crystal  symmetry  case  method  remark  calculated band gap [eV]
Mn$_6$Ge$_2$P (10$\bar{1}$0)  P$\bar{6}$2m  21.9 Å thick film  HSE06  -  0.00
CsBr$_2$F  P4/mmm  -  HISS  -  3.95
ordered NiGe$_{0.5}$Si$_{0.5}$ (0 0 1)  P2$_1$/m  5.7 Å thick film  LDA  -  0.00
ZrTi$_2$MoZn$_2$  Cmmm  -  HSE06  -  0.00
PdNiSn$_4$ (0 1 0)  P2$_1$/c  3.5 Å thick film  PBEsol  -  0.00
Pd$_2$Sn$_4$Sb (0001)  R$\bar{3}$m  9.5 Å thick film  HSE06  -  0.00
Na$_2$ZnSiSe$_4$ (1 0 0)  I$\bar{4}$  13.3 Å thick film  LDA  -  2.19
Hf$_3$RhCo$_2$Al$_3$  P$\bar{6}$2m  -  LDA  -  0.00
ZrVS4  Pc  (010) surface, 12.0 Å film  HSE06  doubtful  0.49
Ni$_8$ZnSi$_2$ (0 0 1)  Immm  10.6 Å thick film  r²SCAN  -  0.00
ordered Mg$_{0.5}$Hg$_{0.5}$Se$_{0.25}$Te$_{0.75}$  Cm  -  HISS  -  0.69
Al$_2$Si$_2$P$_3$Br$_3$  P31m  -  GW (G0W0 from r²SCAN)  -  3.19
Ni$_7$As$_2$Te (1 0 0)  I4/mmm  7.6 Å thick film  r²SCAN+rVV10  -  0.00
CaCuAs  P$\bar{6}$m2  -  r²SCAN+rVV10  -  0.00
MgZn$_2$WN$_4$  I$\bar{4}$2m  -  HISS  -  4.21
SrRhZn (1 0 0)  P4/nmm  6.7 Å thick film  HSE06  -  0.00